formula, symmetry, theory, remark, result
trigonal ScCrTeO₆, No. 163, r²SCAN, -, ρ_calc 5.29 g/cc; ΔE vs. competing phases 21 meV atom⁻¹; cohesive energy (E_coh) 5.25 eV per atom
Bi5Se8, F-43m, r2SCAN+rVV10, the magnetic order is undecided, max. atomic moment 0.08 Bohr magnetons; net magnetization 0.02 T; modulus of the electron spin polarization P(E_F) 24 %
hexagonal Fe₃InGe₂, No. 191, r²SCAN, -, shear modulus μ 68 GPa; Young's modulus E 170 GPa
orthorhombic Lu₃AlO₆, No. 36, HSE, -, calculated band gap 5.8 eV